DFT results

Q: What does r2SCAN+U give for LiEu4MgN2 (space group R-3m, no. 166)?
A: The energy of the trivalent state above the divalent one is 0.37 eV per ion and the shrinkage in volume from the divalent to the trivalent state is 13.1 %.

Q: What does DFT-r2SCAN give for Tl3Mg2F7 (space group I4/mmm, no. 139)?
A: The energy of formation is -2.88 eV/atom.

Q: What does r2SCAN+rVV10 give for KOH·3H2O (space group Amm2, no. 38)?
A: The energy of formation is -1.17 eV/atom.

Task: estimate the r2SCAN+D3 result for OsC3O3I3 (space group P-1).
Answer: density 4.41 g/cm³

Task: estimate the r2SCAN+rVV10 result for AuMo2S4Br (space group Pmm2, no. 25).
Answer: bulk modulus 41 GPa

Q: What does a learned potential, which relaxed it where DFT didn't give for LuB2C4 (space group Pmma, no. 51)?
A: The volume, as a learned potential alone relaxes it is 9.59 Å³ per atom, the formation energy, as a learned potential alone relaxes it is -0.279 eV per atom and the energy above rivals, as a learned potential alone relaxes it is 99 meV per atom.

Q: What does DFT-r2SCAN give for Li2MgTiO4 (space group P4122, no. 91)?
A: The density is 3.51 g/cm³, the energy above competing phases is -4 meV/atom and the cohesive energy is 5.51 eV/atom.

Q: What does PBEsol+DMFT at 1200 K with a fixed double counting, paramagnetic give for K2NaFeO2 (space group P4/nmm, no. 129) (double counting: fixed, kelvin: 1200)?
A: The paramagnet's largest lasting local moment along one axis by DMFT is 3.0 μB and the largest instantaneous local moment along one axis by DMFT is 3.10 μB.